DFT results

Formula & Space group & System & Functional & Calculated band gap [eV] \\
\hline
trigonal W$_{2}$MoReC$_{4}$ & #156 & - & r2SCAN & 0.00 \\
tetragonal CsTc$_{2}$P$_{2}$ & #139 & spin-restricted & PBE & 0.00 \\
NaLaSiSe4 & P212121 & - & HSE06 & 3.12 \\
rhombohedral KCoS$_{2}$ & #166 & - & HSE06 & 2.25 \\
orthorhombic LaRh & #63 & - & r2SCAN+rVV10 & 0.00 \\
LuSbO4 & I-4m2 & - & HSE06 & 4.02 \\
orthorhombic Tl$_{2}$TiO$_{3}$ & #36 & - & HSE06 & 2.80 \\
orthorhombic LiBiO$_{2}$ & #72 & - & HSE06 & 3.16 \\